First-principles data

According to DFT-r2SCAN, Mg5Sc7 in Cm, monoclinic has a largest atomic moment of 0.50 μB, a magnetisation of 0.00 T, a size of the spin polarisation at Fermi level of 0.00 % and a lead of parallel spins over the best other order of -5 meV per magnetic atom. At the r2SCAN+rVV10 level, ZrCd8Hg3Se12 in P1, triclinic (remark: the magnetic order is undecided) shows a largest atomic moment of 0.59 μB, a magnetisation of 0.02 T, a size of the spin polarisation at Fermi level of 68 % and a lead of parallel spins over the best other order of 0.0 meV per magnetic atom. At the DFT-r2SCAN level, CoMoGe in Pnma, orthorhombic shows a largest atomic moment of 0.72 μB, a magnetisation of 0.29 T, a size of the spin polarisation at Fermi level of 36 % and a lead of parallel spins over the best other order of 13 meV per magnetic atom. At the DFT-r2SCAN level, calcite-type chromium borate shows a largest atomic moment of 2.44 μB, a magnetisation of 0.00 T and a lead of parallel spins over the best other order of -3 meV per magnetic atom. According to DFT-HSE06, Sn16NiCu12Ca3O48 in Fmm2, orthorhombic (remark: the magnetic order is undecided) has a largest atomic moment of 1.63 μB, a magnetisation of 0.13 T and a lead of parallel spins over the best other order of -2 meV per magnetic atom. According to DFT-r2SCAN, GaFeMn in P63/mmc, hexagonal has a largest atomic moment of 3.50 μB, a magnetisation of 1.75 T, a size of the spin polarisation at Fermi level of 70 % and a lead of parallel spins over the best other order of 29 meV per magnetic atom. According to DFT-r2SCAN, Ta3NbS6 in P6322 has a largest atomic moment of 1.13 μB, a magnetisation of 0.00 T and a lead of parallel spins over the best other order of -18 meV per magnetic atom. At the DFT-r2SCAN level, Mn3ZnSr8Ge8O4S24 in I-4, tetragonal (remark: the magnetic order is undecided) shows a largest atomic moment of 4.18 μB, a magnetisation of 0.05 T and a lead of parallel spins over the best other order of -8 meV per magnetic atom. According to DFT-r2SCAN, WAl24Ga7N32 in P1, triclinic (remark: the magnetic order is undecided) has a largest atomic moment of 0.97 μB, a magnetisation of 0.05 T and a lead of parallel spins over the best other order of 0.0 meV per magnetic atom. At the r2SCAN+U level, Fe7Ca2O11 in C2/m, monoclinic shows a largest atomic moment of 3.88 μB, a magnetisation of 0.00 T and a lead of parallel spins over the best other order of -89 meV per magnetic atom. According to DFT-r2SCAN, MnSrLi3N3 in R-3, rhombohedral has a largest atomic moment of 1.70 μB, a magnetisation of 0.00 T and a lead of parallel spins over the best other order of -90 meV per magnetic atom. At the DFT-r2SCAN level, Ir5FeMg2B2 in P4/mbm, tetragonal shows a largest atomic moment of 3.26 μB, a magnetisation of 0.00 T, a size of the spin polarisation at Fermi level of 0.00 % and a lead of parallel spins over the best other order of -26 meV per magnetic atom.